Computed values

When a (001)-oriented surface of Ni5GeAs2 [Immm] (5.6 Å film) is calculated with r²SCAN+rVV10, the density of states N(E) averaged over approximately E_F ± 0.2 eV is 0.905 states/eV per atom. When a neutral Se-on-S antisite defect (site 2 of 2) in Mo4S2Se5Te [Pm] (24-atom cell, from the pure elements) is calculated with r²SCAN+D3(BJ)+SOC (remark: doubtful: it includes the strain energy of another functional's geometry), the E_f is 0.44 eV. We ran r²SCAN+SOC on a (110)-oriented surface of ZnMoZrHf [F-43m] (7.0 Å film) and found that its density of states N(E) averaged over approximately E_F ± 0.2 eV is 1.036 states/eV per atom. When In substituting for Pd in Zn2CuPd [P4/mmm] (1 in 8) is calculated with BEEF-vdW (remark: doubtful), the energy of substitution is 1.72 eV.